reconstructed bare monoclinic HfO₂(001) with O then replaced by 2 Cl at 2.8 per nm², recoil ejection of Cl from the surface, Cl knocked outward at 0° to the surface normal, starting 2.26 Å below the highest atom, 3 Cl-Hf bonds to the substrate, 1.06 nm² supercell at 0 K by DFT (r2SCAN) (remark: not checked against measurements) -> unrelaxed binding energy of Cl (cost of removal as a neutral atom, all atoms fixed) 5.77 eV